At the r2SCAN+rVV10 level, Mo(CO)6 adsorbed on a full inhibitor layer of bis(dimethylamino)dimethylsilane (bound by SiMe2(NMe2)2 → SiC4H12N* + C2H6N*; 1.1 per nm²) on clean TiN(100) surface (simulation cell cross-section 1.78 nm²) shows a shortest distance from the molecule's O to the surface's Ti of 2.24 Å, a height of the precursor's Mo above the undisturbed layer's top heavy atom of 1.4 Å and a net Bader charge of the adsorbed molecule of -0.56 e.
According to r2SCAN+rVV10, H2O adsorbed on a full inhibitor layer of aniline (bound by aniline → C6H6N* + H*; 4.5 per nm²) on bare (001) face of TiSi2 in the C54 structure (Strukturbericht notation) (simulation cell cross-section 1.57 nm²) (remark: the slab has a lower form) has a shortest distance from the molecule's O to the surface's Ti of 2.20 Å and a net Bader charge of the adsorbed molecule of 0.00 e.